First-principles data

When HgLi2HF6 (space group C2/m) is calculated with DFT (LDA), the density of electronic states g(E) within roughly 0.4 eV on either side of the Fermi level is 0.227 states/eV per atom.
When Pt substituting for Ag (site 1 of 2) in AuAg2Sn (space group I-4m2) (1 in 16) is calculated with DFT (LDA), the density of electronic states g(E) within roughly 0.4 eV on either side of the Fermi level is 0.236 states/eV per atom.
We ran vdW-DF-cx on Cd substituting for V in C15 TaV2 (space group Fd-3m) (1 in 16) and found that its density of electronic states g(E) within roughly 0.4 eV on either side of the Fermi level is 0.950 states/eV per atom.
When CrHgF6 (space group R-3) is calculated with DFT (PBEsol), the density of electronic states g(E) within roughly 0.4 eV on either side of the Fermi level is 0.485 states/eV per atom, the spin polarisation near the Fermi level is 100 % and the largest atomic spin magnetic moment is 1.689 Bohr magnetons.
We ran DFT (PBEsol) on Cr3Cu2AsS8 (space group R-3m) and found that its density of electronic states g(E) within roughly 0.4 eV on either side of the Fermi level is 0.400 states/eV per atom, its spin polarisation near the Fermi level is 63.06 % and its largest atomic spin magnetic moment is 2.434 Bohr magnetons.
We ran HISS on a neutral Nb-on-Rh antisite in NbRhP (space group Pnma) (24-atom cell) and found that its density of electronic states g(E) within roughly 0.4 eV on either side of the Fermi level is 0.365 states/eV per atom.
We ran DFT (PBEsol) on the Se_As defect (next to 1 Al and 3 Ga) in AlGa3N2As2 (space group P3m1) (1 of 8 replaced) and found that its density of electronic states g(E) within roughly 0.4 eV on either side of the Fermi level is 0.127 states/eV per atom.
When Pd substituting for Au in AuCuAl (space group Ama2) (1 in 12) is calculated with optPBE-vdW, the density of electronic states g(E) within roughly 0.4 eV on either side of the Fermi level is 0.269 states/eV per atom.
We ran DFT (r2SCAN) on the neutral V_Co defect in Ni2CoMgC (space group P4/mmm) (30-atom host supercell) and found that its density of electronic states g(E) within roughly 0.4 eV on either side of the Fermi level is 0.577 states/eV per atom.
When the neutral B_i defect in Sn3AgPd12 (space group P4/mmm) (32-atom host supercell) is calculated with hybrid DFT (HSE06) (remark: doubtful), the density of electronic states g(E) within roughly 0.4 eV on either side of the Fermi level is 0.309 states/eV per atom.
We ran HISS on a neutral Sc-on-Hf antisite in Sc3Hf2ZrN6 (space group C2/m) (36-atom cell) and found that its density of electronic states g(E) within roughly 0.4 eV on either side of the Fermi level is 0.175 states/eV per atom.
We ran DFT (LDA) on the Al_Mo defect in D019 Co3Mo (25% Al-doped) and found that its density of electronic states g(E) within roughly 0.4 eV on either side of the Fermi level is 1.209 states/eV per atom, its total magnetic moment per cell is 0.000 Bohr magnetons and its largest atomic spin magnetic moment is 0.000 Bohr magnetons.
We ran hybrid DFT (HSE06) on a neutral Mg vacancy in MgSn3 (space group I4/mmm) (32-atom cell) and found that its density of electronic states g(E) within roughly 0.4 eV on either side of the Fermi level is 0.466 states/eV per atom.
We ran DFT (PBEsol) on CuFeGe4 (space group Fmmm) and found that its density of electronic states g(E) within roughly 0.4 eV on either side of the Fermi level is 0.383 states/eV per atom.
We ran r2SCAN+SOC on the Ga_Zn defect in ordered BaMg0.75Zn0.25 (space group P4/mmm) (1 of 4 replaced) and found that its density of electronic states g(E) within roughly 0.4 eV on either side of the Fermi level is 0.881 states/eV per atom.
We ran r2SCAN+D3(BJ) on the neutral Te_Nb defect in 2H-niobium ditelluride (24-atom host supercell) and found that its density of electronic states g(E) within roughly 0.4 eV on either side of the Fermi level is 0.579 states/eV per atom.
We ran DFT (PBEsol) on a neutral Pd-on-Pt antisite (next to 1 Ni, 7 Pd and 4 Pt) in Pt4Pd3Ni (space group C2/m) (32-atom cell) and found that its density of electronic states g(E) within roughly 0.4 eV on either side of the Fermi level is 1.536 states/eV per atom, its spin polarisation near the Fermi level is -16.43 %, its total magnetic moment per cell is 6.915 Bohr magnetons and its largest atomic spin magnetic moment is 0.774 Bohr magnetons.
We ran DFT (PBEsol) on the Cl_S defect in Sc5Sb3S (space group P-31m) (1 of 6 replaced) and found that its density of electronic states g(E) within roughly 0.4 eV on either side of the Fermi level is 0.702 states/eV per atom.
We ran HSE03 on a neutral Bi vacancy in Ba3Bi4O12 (space group Im-3) (38-atom cell) (remark: doubtful: the run may have ended in a false, metastable or unconverged electronic or spin state) and found that its density of electronic states g(E) within roughly 0.4 eV on either side of the Fermi level is 0.642 states/eV per atom.
We ran r2SCAN+rVV10 on NiRu6Ta5 (space group Immm) and found that its density of electronic states g(E) within roughly 0.4 eV on either side of the Fermi level is 0.616 states/eV per atom.
When Al2Ag2Y (space group Fmmm) is calculated with hybrid DFT (HSE06), the density of electronic states g(E) within roughly 0.4 eV on either side of the Fermi level is 0.403 states/eV per atom.
When Zr substituting for Hf in Hf2CSn (space group R-3m) (1 in 14) is calculated with DFT (PBEsol), the density of electronic states g(E) within roughly 0.4 eV on either side of the Fermi level is 0.456 states/eV per atom.
We ran DFT (r2SCAN) on the Hf_Ta defect in TaTiBa2O6 (space group Fm-3m) (1 of 4 replaced) and found that its density of electronic states g(E) within roughly 0.4 eV on either side of the Fermi level is 0.221 states/eV per atom.
When a neutral B vacancy in Pt2Pd4B (space group Fddd) (28-atom cell) is calculated with r2SCAN+SOC, the density of electronic states g(E) within roughly 0.4 eV on either side of the Fermi level is 1.044 states/eV per atom.
We ran SOGGA11 on Fe6Co3Pt4Ni3 (space group Cmmm) and found that its density of electronic states g(E) within roughly 0.4 eV on either side of the Fermi level is 1.004 states/eV per atom, its spin polarisation near the Fermi level is -40.77 % and its largest atomic spin magnetic moment is 2.789 Bohr magnetons.
We ran AM05 on AuNiMn6Ta4 (space group P-3m1) and found that its density of electronic states g(E) within roughly 0.4 eV on either side of the Fermi level is 1.006 states/eV per atom.
When CaF2-type platinum dialuminide is calculated with r2SCAN+SOC, the density of electronic states g(E) within roughly 0.4 eV on either side of the Fermi level is 0.369 states/eV per atom.
When the neutral H_i defect in Pt3NbCa2Ge4 (space group P-4m2) (30-atom host supercell) is calculated with r2SCAN+SOC, the density of electronic states g(E) within roughly 0.4 eV on either side of the Fermi level is 0.427 states/eV per atom.
When the neutral Sb_i defect in RhBa6Sb2 (space group P31m) (27-atom host supercell) is calculated with DFT (r2SCAN), the density of electronic states g(E) within roughly 0.4 eV on either side of the Fermi level is 0.654 states/eV per atom.
When the Mn_Mg defect (14-fold site) in CuAu5Mg4 (space group P4/mmm) (25% Mn-doped) is calculated with DFT (PBEsol), the density of electronic states g(E) within roughly 0.4 eV on either side of the Fermi level is 0.332 states/eV per atom, the spin polarisation near the Fermi level is -12.11 %, the total magnetic moment per cell is 4.095 Bohr magnetons and the largest atomic spin magnetic moment is 3.913 Bohr magnetons.
We ran vdW-DF3-opt2 on Sn substituting for Si in B20 NiSi (space group P213) (12.5% Sn) and found that its density of electronic states g(E) within roughly 0.4 eV on either side of the Fermi level is 0.377 states/eV per atom.
We ran DFT (PBEsol) on Al substituting for Sn (site 1 of 3) in La2Pd3ZnSn4 (space group C222) (1 in 12) and found that its density of electronic states g(E) within roughly 0.4 eV on either side of the Fermi level is 0.437 states/eV per atom.